Compound & System & Method & Remark & Result \\
\hline
clean (111) surface of copper & inhibitor layer of butyltrihydroxysilane (bound by Si(nBu)(OH)3 → SiC4H11O3* + ½ H2), 1.48 nm² cell & optB88-vdW//r2SCAN+rVV10 & r2SCAN+rVV10 missed its lab check on layers' densities and losses & differential reaction energy per molecule between coverages of 0 and 0.7 nm⁻² -0.90 eV; differential reaction energy per molecule between coverages of 0.7 and 1.3 nm⁻² -1.32 eV; differential reaction energy per molecule between coverages of 1.3 and 2 nm⁻² -1.51 eV; differential reaction energy per molecule between coverages of 2 and 2.7 nm⁻² -1.19 eV; differential reaction energy per molecule between coverages of 2.7 and 3.4 nm⁻² -1.65 eV; differential reaction energy per molecule between coverages of 3.4 and 4 nm⁻² -1.37 eV \\
pristine TiN(100) & inhibitor layer of 1,2-ethanedithiol (bound by ethanedithiol → C2H5S2* + ½ H2), 1.78 nm² cell & rev-vdW-DF2//r2SCAN+rVV10 & r2SCAN+rVV10 missed its lab check on layers' densities and losses & differential reaction energy per molecule between coverages of 0 and 0.6 nm⁻² -1.77 eV; differential reaction energy per molecule between coverages of 0.6 and 1.1 nm⁻² -1.90 eV; differential reaction energy per molecule between coverages of 1.1 and 1.7 nm⁻² -1.79 eV; differential reaction energy per molecule between coverages of 1.7 and 2.2 nm⁻² -1.94 eV; differential reaction energy per molecule between coverages of 2.2 and 2.8 nm⁻² -1.92 eV; differential reaction energy per molecule between coverages of 2.8 and 3.4 nm⁻² -1.45 eV \\
a-Al2O3 with an OH site density of 7.2 sites/nm² & inhibitor layer of FC6H4NH2 (bound by FC6H4NH2 + OH* → C6H5NF* + H2O), 1.11 nm² cell & HSE06-D3(BJ)//r2SCAN+rVV10 & r2SCAN+rVV10 missed its lab check on layers' densities and losses; one patch of a glass that a learned potential made; the full layer is unfavourable at 200 °C and 100 Pa; the slab has a lower form & differential reaction energy per molecule between coverages of 2.7 and 3.6 nm⁻² 0.15 eV; differential reaction energy per molecule between coverages of 3.6 and 4.5 nm⁻² 0.54 eV \\
bare Cu2O(111) & ordered monolayer of the phosphonic acid C11H25O3P (R-PO(OH)2 → RPO3H* + H*, R = undecyl, H* on a surface anion) & rev-vdW-DF2 & not checked against measurements; a non-stoichiometric surface may be more stable; a small difference, which magnifies errors; at one density or more, not every molecule is bonded to the surface; at one density or more, protons moved, so the layer isn't quite the equation's product; at one density or more, includes a rearrangement of the surface & incremental reaction energy per added molecule (3.23 → 4.84 nm⁻², negative if exothermic) -2.3 eV \\